Calculated properties

[ωB97X-D3(BJ)] gaseous NbCl5(AsH3), name: (arsine)pentachloroniobium: shortest centre–ligand Nb–Cl bond distance = 2.257 Å, maximum Nb–Cl distance (central atom to ligand) = 2.326 Å, distance between Nb and As = 2.731 Å, smallest arsenic–niobium–chlorine angle = 78 deg, maximum As–Nb–Cl valence angle = 177 deg, smallest chlorine–niobium–chlorine angle = 88 deg
[ωB97X-D3(BJ)] gaseous NbCl5(OH2), name: aquapentachloroniobium: shortest centre–ligand Nb–Cl bond distance = 2.234 Å, maximum Nb–Cl distance (central atom to ligand) = 2.330 Å, distance between Nb and O = 2.328 Å, smallest chlorine–niobium–chlorine angle = 88 deg, max. bond angle Cl-Nb-Cl = 166 deg, smallest chlorine–niobium–oxygen angle = 79 deg